r2SCAN gives V4GeC2 (Cmcm) an electron occupation of the 2p subshell per carbon atom of 3.3 and a DOS-weighted average of E − EF over occupied C 2p states of -4.51 eV.
r2SCAN predicts that BaZnGa2Si (Imm2) has an electron occupation of the 5p subshell per barium atom of 5.9, a DOS-weighted average of E − EF over occupied Ba 5p states of -13.63 eV, an electron occupation of the 3d subshell per zinc atom of 10, a DOS-weighted average of E − EF over occupied Zn 3d states of -7.53 eV, an electron occupation of the 4s subshell per gallium atom of 1.2 and a DOS-weighted average of E − EF over occupied Ga 4s states of -6.65 eV.
r²SCAN+U gives gallium vanadium oxide (GaV2O5) (C2/c) an electron occupation of the 4s subshell per gallium atom of 0.4, a DOS-weighted average of E − E_VBM over occupied Ga 4s states of -7.48 eV, an electron occupation of the 4p subshell per gallium atom of 0.7, a DOS-weighted average of E − E_VBM over occupied Ga 4p states of -5.25 eV, an electron occupation of the 3d subshell per vanadium atom of 3.0 and a DOS-weighted average of E − E_VBM over occupied V 3d states of -2.93 eV.
r2SCAN predicts that MgPdIn3 intermetallic (P21/c) has an electron occupation of the 4d subshell per palladium atom of 9.4, a DOS-weighted average of E − EF over occupied Pd 4d states of -3.47 eV, an electron occupation of the 5s subshell per indium atom of 1.3, a DOS-weighted average of E − EF over occupied In 5s states of -5.26 eV, an electron occupation of the 5p subshell per indium atom of 2.1 and a DOS-weighted average of E − EF over occupied In 5p states of -3.36 eV.
r²SCAN+rVV10 predicts that lanthanum zinc oxide (La5Zn2O2) (Ima2) has an electron occupation of the 2p subshell per oxygen atom of 4.7 and a DOS-weighted average of E − EF over occupied O 2p states of -5.29 eV.
r²SCAN+rVV10 predicts that Ge5Te4S (Imm2) has an electron occupation of the 4s subshell per germanium atom of 1.9, a DOS-weighted average of E − E_VBM over occupied Ge 4s states of -7.65 eV, an electron occupation of the 4p subshell per germanium atom of 2.2, an electron occupation of the 5s subshell per tellurium atom of 1.8, a DOS-weighted average of E − E_VBM over occupied Te 5s states of -11.74 eV and an electron occupation of the 5p subshell per tellurium atom of 4.1.
r2SCAN predicts that TiRhPdAu intermetallic (Pmmm) has an electron occupation of the 5d subshell per gold atom of 9.6 and a DOS-weighted average of E − EF over occupied Au 5d states of -5.60 eV.
r2SCAN predicts that Sr3La3Zn2RuO12 (Cm) has an electron occupation of the 5d subshell per lanthanum atom of 1.2, a DOS-weighted average of E − E_VBM over occupied La 5d states of -2.99 eV, an electron occupation of the 4f subshell per lanthanum atom of 0.2, a DOS-weighted average of E − E_VBM over occupied La 4f states of -2.15 eV, an electron occupation of the 3d subshell per zinc atom of 9.9 and a DOS-weighted average of E − E_VBM over occupied Zn 3d states of -5.05 eV.
r²SCAN+rVV10 predicts that potassium manganese scandium telluride (KMnScTe3) (Cmcm) has an electron occupation of the 3p subshell per potassium atom of 6.0, a DOS-weighted average of E − E_VBM over occupied K 3p states of -14.00 eV, an electron occupation of the 3d subshell per manganese atom of 5.5, a DOS-weighted average of E − E_VBM over occupied Mn 3d states of -2.90 eV, an electron occupation of the 3d subshell per scandium atom of 1.7 and a DOS-weighted average of E − E_VBM over occupied Sc 3d states of -1.97 eV.
r2SCAN predicts that hafnium zirconium titanium nitride (HfZr2TiN) (P4/mmm) has an electron occupation of the 2p subshell per nitrogen atom of 4.1 and a DOS-weighted average of E − EF over occupied N 2p states of -4.77 eV.
r2SCAN predicts that Lu(SeO3)F (P21/m) has an electron occupation of the 2p subshell per oxygen atom of 4.9, a DOS-weighted average of E − E_VBM over occupied O 2p states of -2.68 eV, an electron occupation of the 2p subshell per fluorine atom of 5.6 and a DOS-weighted average of E − E_VBM over occupied F 2p states of -3.72 eV.
r2SCAN gives magnesium niobium oxide (Mg3Nb2O8) (Cmce) an electron occupation of the 4d subshell per niobium atom of 2.6, a DOS-weighted average of E − E_VBM over occupied Nb 4d states of -3.16 eV, an electron occupation of the 2p subshell per oxygen atom of 5.1 and a DOS-weighted average of E − E_VBM over occupied O 2p states of -2.00 eV.
r2SCAN predicts that full-Heusler Rh2MnSb (Fm-3m) has an electron occupation of the 4d subshell per rhodium atom of 8.5, a DOS-weighted average of E − EF over occupied Rh 4d states of -3.28 eV, an electron occupation of the 3d subshell per manganese atom of 5.5, a DOS-weighted average of E − EF over occupied Mn 3d states of -3.47 eV, an electron occupation of the 5s subshell per antimony atom of 1.5 and a DOS-weighted average of E − EF over occupied Sb 5s states of -11.40 eV.
r2SCAN gives potassium silver molybdenum oxide (K3AgMo2O8) (P-3m1) an electron occupation of the 2p subshell per oxygen atom of 4.8 and a DOS-weighted average of E − E_VBM over occupied O 2p states of -2.78 eV.
r2SCAN predicts that vanadium copper germanide (V12CuGe3) (Pmmm) has an electron occupation of the 4p subshell per germanium atom of 3.3 and a DOS-weighted average of E − EF over occupied Ge 4p states of -3.72 eV.
r2SCAN gives Au6Zn5Sn (P2/m) an electron occupation of the 5p subshell per tin atom of 3.3 and a DOS-weighted average of E − EF over occupied Sn 5p states of -4.12 eV.
r2SCAN gives Ca2LaSiN (P4/mmm) an electron occupation of the 2p subshell per nitrogen atom of 4.5 and a DOS-weighted average of E − EF over occupied N 2p states of -2.57 eV.
r2SCAN gives BaCuSeF (P4/nmm) an electron occupation of the 5p subshell per barium atom of 6.0, a DOS-weighted average of E − E_VBM over occupied Ba 5p states of -13.08 eV, an electron occupation of the 3d subshell per copper atom of 9.8, a DOS-weighted average of E − E_VBM over occupied Cu 3d states of -1.91 eV, an electron occupation of the 4p subshell per selenium atom of 5.1 and a DOS-weighted average of E − E_VBM over occupied Se 4p states of -3.37 eV.
r2SCAN gives YMg9Zn2 (I41/amd) an electron occupation of the 4d subshell per yttrium atom of 2.6, a DOS-weighted average of E − EF over occupied Y 4d states of -1.26 eV, an electron occupation of the 3d subshell per zinc atom of 10 and a DOS-weighted average of E − EF over occupied Zn 3d states of -7.57 eV.
r²SCAN+U predicts that cerium hafnium oxide (Ce2Hf2O7) (Fd-3m) has an electron occupation of the 5d subshell per cerium atom of 1.1, a DOS-weighted average of E − E_VBM over occupied Ce 5d states of -4.95 eV, an electron occupation of the 4f subshell per cerium atom of 1.2, a DOS-weighted average of E − E_VBM over occupied Ce 4f states of -0.41 eV, an electron occupation of the 5d subshell per hafnium atom of 1.7 and a DOS-weighted average of E − E_VBM over occupied Hf 5d states of -5.29 eV.
r2SCAN gives CaAs2O6 (P63/mcm) an electron occupation of the 4s subshell per arsenic atom of 0.7, a DOS-weighted average of E − E_VBM over occupied As 4s states of -9.14 eV, an electron occupation of the 4p subshell per arsenic atom of 1.2, a DOS-weighted average of E − E_VBM over occupied As 4p states of -5.05 eV, an electron occupation of the 2p subshell per oxygen atom of 5.0 and a DOS-weighted average of E − E_VBM over occupied O 2p states of -2.27 eV.
r2SCAN predicts that hafnium palladium copper silicide (HfPdCuSi2) (I-4m2) has an electron occupation of the 5d subshell per hafnium atom of 3.2, a DOS-weighted average of E − EF over occupied Hf 5d states of -2.89 eV, an electron occupation of the 4d subshell per palladium atom of 9.3, a DOS-weighted average of E − EF over occupied Pd 4d states of -4.67 eV, an electron occupation of the 3d subshell per copper atom of 9.7 and a DOS-weighted average of E − EF over occupied Cu 3d states of -3.89 eV.
r2SCAN gives Mo2PdPt3 (Pmm2) an electron occupation of the 4d subshell per molybdenum atom of 5.1, a DOS-weighted average of E − EF over occupied Mo 4d states of -3.04 eV, an electron occupation of the 4d subshell per palladium atom of 9.2, a DOS-weighted average of E − EF over occupied Pd 4d states of -3.64 eV, an electron occupation of the 5d subshell per platinum atom of 8.8 and a DOS-weighted average of E − EF over occupied Pt 5d states of -4.08 eV.
r2SCAN gives Ba3Cu3Ga8 (Immm) an electron occupation of the 5p subshell per barium atom of 5.9, a DOS-weighted average of E − EF over occupied Ba 5p states of -13.90 eV, an electron occupation of the 3d subshell per copper atom of 9.7, a DOS-weighted average of E − EF over occupied Cu 3d states of -3.42 eV, an electron occupation of the 4s subshell per gallium atom of 1.2 and a DOS-weighted average of E − EF over occupied Ga 4s states of -6.33 eV.